Within r2SCAN+rVV10, melt-quenched amorphous In₃₁.₇Si₆.₉O₆₁.₄ (remark: a learned potential made the glass; this method failed its lab check; its conductivities tend to be low) is found to have a vibrational thermal conductivity at 600 K in the Allen–Feldman model of 0.754 W/(m·K).
Within r2SCAN+rVV10, melt-quenched amorphous Ga₁₆.₉Si₁₀.₂W₆.₈O₆₆.₁ (remark: a learned potential made the glass; this method failed its lab check; its conductivities tend to be low) is found to have a vibrational thermal conductivity at 600 K in the Allen–Feldman model of 0.638 W/(m·K).
melt-quenched amorphous Ge₃Se₇ was studied in r2SCAN+rVV10 (remark: a learned potential made the glass; this method failed its lab check; its conductivities tend to be low), where its vibrational thermal conductivity at 100 K in the Allen–Feldman model equals 0.127 W/(m·K), its vibrational thermal conductivity at 150 K in the Allen–Feldman model equals 0.138 W/(m·K), its vibrational thermal conductivity at 200 K in the Allen–Feldman model equals 0.143 W/(m·K), its vibrational thermal conductivity at 250 K in the Allen–Feldman model equals 0.145 W/(m·K), its vibrational thermal conductivity at 400 K in the Allen–Feldman model equals 0.148 W/(m·K) and its vibrational thermal conductivity at 500 K in the Allen–Feldman model equals 0.149 W/(m·K).
melt-quenched amorphous In₂₁.₇Hf₉.₅Al₆.₉O₆₁.₉ was studied in r2SCAN+rVV10 (remark: a learned potential made the glass; this method failed its lab check; its conductivities tend to be low), where its vibrational thermal conductivity at 100 K in the Allen–Feldman model equals 0.397 W/(m·K), its vibrational thermal conductivity at 150 K in the Allen–Feldman model equals 0.534 W/(m·K), its vibrational thermal conductivity at 200 K in the Allen–Feldman model equals 0.634 W/(m·K), its vibrational thermal conductivity at 250 K in the Allen–Feldman model equals 0.705 W/(m·K), its vibrational thermal conductivity at 400 K in the Allen–Feldman model equals 0.817 W/(m·K) and its vibrational thermal conductivity at 500 K in the Allen–Feldman model equals 0.851 W/(m·K).
melt-quenched amorphous Al₂₁La₁₂Si₅.₈O₆₁.₂ was studied in r2SCAN+rVV10 (remark: a learned potential made the glass; this method failed its lab check; its conductivities tend to be low), where its vibrational thermal conductivity at 600 K in the Allen–Feldman model equals 0.963 W/(m·K).
amorphous La70Hf30 oxide was studied in r2SCAN+rVV10 (remark: a learned potential made the glass; this method failed its lab check; its conductivities tend to be low), where its vibrational thermal conductivity at 600 K in the Allen–Feldman model equals 0.835 W/(m·K).
melt-quenched amorphous Hf₂₇.₉Sr₁₀.₉O₅₀.₂N₁₁ was studied in r2SCAN+rVV10 (remark: a learned potential made the glass; this method failed its lab check; its conductivities tend to be low), where its vibrational thermal conductivity at 100 K in the Allen–Feldman model equals 0.395 W/(m·K), its vibrational thermal conductivity at 150 K in the Allen–Feldman model equals 0.516 W/(m·K), its vibrational thermal conductivity at 200 K in the Allen–Feldman model equals 0.604 W/(m·K), its vibrational thermal conductivity at 250 K in the Allen–Feldman model equals 0.667 W/(m·K), its vibrational thermal conductivity at 400 K in the Allen–Feldman model equals 0.767 W/(m·K) and its vibrational thermal conductivity at 500 K in the Allen–Feldman model equals 0.797 W/(m·K).
melt-quenched amorphous C:H (50 at.% C and 50 at.% H, mass density 2.273 g cm⁻³) was studied in r2SCAN+rVV10 (remark: a learned potential made the glass; the glass is under strong stress; this method failed its lab check; its conductivities tend to be low), where its vibrational thermal conductivity at 600 K in the Allen–Feldman model equals 2.07 W/(m·K).
melt-quenched amorphous Zn₃₆.₄Hf₉.₁O₅₄.₅ was studied in r2SCAN+rVV10 (remark: a learned potential made the glass; this method failed its lab check; its conductivities tend to be low), where its vibrational thermal conductivity at 600 K in the Allen–Feldman model equals 0.848 W/(m·K).
melt-quenched amorphous Zn₃₀.₄Al₁₅.₇O₅₃.₉ was studied in r2SCAN+rVV10 (remark: a learned potential made the glass; this method failed its lab check; its conductivities tend to be low), where its vibrational thermal conductivity at 100 K in the Allen–Feldman model equals 0.436 W/(m·K), its vibrational thermal conductivity at 150 K in the Allen–Feldman model equals 0.574 W/(m·K), its vibrational thermal conductivity at 200 K in the Allen–Feldman model equals 0.668 W/(m·K), its vibrational thermal conductivity at 250 K in the Allen–Feldman model equals 0.734 W/(m·K), its vibrational thermal conductivity at 400 K in the Allen–Feldman model equals 0.841 W/(m·K) and its vibrational thermal conductivity at 500 K in the Allen–Feldman model equals 0.875 W/(m·K).
melt-quenched amorphous Si₂₆.₇Sr₈.₆Al₅.₈O₃₅.₃N₂₃.₆ was studied in r2SCAN+rVV10 (remark: a learned potential made the glass; this method failed its lab check; its conductivities tend to be low), where its vibrational thermal conductivity at 600 K in the Allen–Feldman model equals 0.973 W/(m·K).
Within r2SCAN+rVV10, melt-quenched amorphous Hf₂₉.₁Mg₄.₄Sr₂.₉O₅₉.₈N₃.₈ (remark: a learned potential made the glass; this method failed its lab check; its conductivities tend to be low) is found to have a vibrational thermal conductivity at 600 K in the Allen–Feldman model of 0.942 W/(m·K).